Computed values

Crystal; Symmetry; Case; Method; Remark; Result
RhCoAl2; P4/mmm, No. 123; -; DFT-PBE; -; "density of states within about 0.4 eV of the Fermi level 0.354 states/eV per atom; spin polarisation near the Fermi level 18.82 %; largest spin moment on one atom 0.329 μB"
WMo2C3(11-20) surface; P-6m2, No. 187; 4.3 Å thick layer; DFT (LDA); -; surface energy 4.12 J/m²
Ag2CuAl(11-20) surface; P3m1, No. 156; 7.1 Å thick layer; DFT-PBEsol; doubtful; density of states within about 0.2 eV of the Fermi level 0.267 states/eV per atom
ZrSi2GeO8; P2/m, No. 10; -; DFT (LDA); doubtful: it includes the strain energy of another functional's geometry; energy of mixing from ZrGe3O8 and ZrSi3O8 in the P2/m structure 8.558 meV/atom
PbCdTe2(11-20) surface; R-3m, No. 166; 6.7 Å thick layer; DFT-PBE; -; surface energy 0.33 J/m²
HfTi2Co3Ge2Si; Pm; -; DFT-PBEsol; -; volume 13.5 Å³ per atom
ZrSiC2; P63mc; (10-10) surface, 11.4 Å film; DFT (r2SCAN); -; electron affinity 2.85 eV
ScInN2; P4/mmm; (110) surface, 9.1 Å film; DFT-PBEsol; -; surface energy 1.04 J/m²
orthorhombic PtSi(001) surface; -; 5.9 Å thick layer; PET-OMAD-S (machine-learned potential); -; surface energy 1.62 J/m²
InGaN2; P3m1, No. 156; neutral In_Ga defect, 36-atom supercell, referenced to the pure elements; DFT-PBEsol; -; formation energy 0.93 eV
Bi2Sb2SeTe5; C2/m, No. 12; -; PBE+D3(BJ); -; "lattice constant a 20.05 Å; lattice constant b 4.283 Å; lattice constant c 7.427 Å; density 7.237 g/cm³; mean distance to the nearest neighbour 3.023 Å; β of the conventional cell 97.23 °"
PtNiSi2(100) surface; Pmn2_1, No. 31; 7.0 Å thick layer; DFT (r2SCAN); doubtful: it includes the strain energy of another functional's geometry; surface energy 1.75 J/m²